DFT results

When an O atom (bonded to 1 In, 1 Ga and 1 Zn; 3.53 Å from the defect) at an O vacancy (charge +2; the missing O was bonded to 2 In, 1 Ga and 1 Zn; nearest metals Zn at 2.2 Å, In at 2.5 Å, In at 2.6 Å, Ga at 3.0 Å and Ga at 3.3 Å) in amorphous InGaZnO4 of low density (5.53 g/cm³) is calculated with LAK on r2SCAN geometries (remark: such values missed their lab check; a learned potential made the glass; includes a lasting rearrangement of the glass), the ¹⁷O quadrupolar coupling constant C_Q is 5.02 MHz.